DFT results

orthorhombic Sc<sub>3</sub>Se (space group Pnma) by r2SCAN+SOC -> N(E) within ~0.4 eV of E<sub>F</sub> 0.930 states/eV per atom
orthorhombic Fe<sub>3</sub>Co<sub>3</sub>Ga<sub>2</sub> (space group Pmmm) by HSE12 -> N(E) within ~0.4 eV of E<sub>F</sub> 0.241 states/eV per atom, spin polarization around the Fermi energy -9.60 %, largest atomic spin magnetic moment 3.329 μB
rhombohedral Ba<sub>3</sub>CaSr<sub>4</sub>Cd<sub>8</sub> (space group R3m) by SOGGA11 -> N(E) within ~0.4 eV of E<sub>F</sub> 0.880 states/eV per atom
La4PdAg3 (space group Pmm2), neutral Ag vacancy (site 1 of 3), 32-atom cell by r2SCAN -> N(E) within ~0.4 eV of E<sub>F</sub> 0.969 states/eV per atom
HfZr2PtTe8 (space group P3m1), Se substituting for Te (site 3 of 8), 1 in 32 by rVV10 -> N(E) within ~0.4 eV of E<sub>F</sub> 0.301 states/eV per atom
Ti6Ni7 (space group R-3m) by r2SCAN -> N(E) within ~0.4 eV of E<sub>F</sub> 1.023 states/eV per atom
rhombohedral MgNi<sub>6</sub>Ga<sub>8</sub> (space group R-3) by LDA -> N(E) within ~0.4 eV of E<sub>F</sub> 0.324 states/eV per atom
Cu3SiTe4 (space group I-42m), Co substituting for Cu (site 2 of 2), 1 in 12 by EV93 -> N(E) within ~0.4 eV of E<sub>F</sub> 0.427 states/eV per atom, spin polarization around the Fermi energy 3.23 %, total magnetic moment per cell 2.333 μB, largest atomic spin magnetic moment 1.971 μB
TiAl3-type Pd<sub>3</sub>In, cadmium on the indium site, 1 in 8 by r2SCAN -> N(E) within ~0.4 eV of E<sub>F</sub> 0.517 states/eV per atom
tetragonal La<sub>3</sub>YGa<sub>4</sub> (space group P4/mmm) by HSE06 -> N(E) within ~0.4 eV of E<sub>F</sub> 0.405 states/eV per atom
trigonal Pt<sub>2</sub>Al<sub>3</sub> (space group P-3m1) by r2SCAN -> N(E) within ~0.4 eV of E<sub>F</sub> 0.180 states/eV per atom
Ca2Ru3CoGe4 (space group P-4m2) by rev-vdW-DF2 -> N(E) within ~0.4 eV of E<sub>F</sub> 0.578 states/eV per atom
rhombohedral SrMg<sub>2</sub>Au<sub>4</sub>Al (space group R-3m), neutral magnesium vacancy, 32-atom cell by r2SCAN -> N(E) within ~0.4 eV of E<sub>F</sub> 0.336 states/eV per atom
C54 titanium disilicide (space group Fddd), ruthenium on the titanium site, 1 in 12 by GAM -> N(E) within ~0.4 eV of E<sub>F</sub> 0.316 states/eV per atom
tetragonal Ca<sub>3</sub>LaSn<sub>12</sub> (space group P4/mmm), neutral nitrogen interstitial, 32-atom cell by r2SCAN -> N(E) within ~0.4 eV of E<sub>F</sub> 0.417 states/eV per atom
orthorhombic HfTiNi<sub>2</sub>Si<sub>2</sub> (space group Pmn2<sub>1</sub>), neutral nickel vacancy (12-fold site), 24-atom cell by PBEsol -> N(E) within ~0.4 eV of E<sub>F</sub> 0.560 states/eV per atom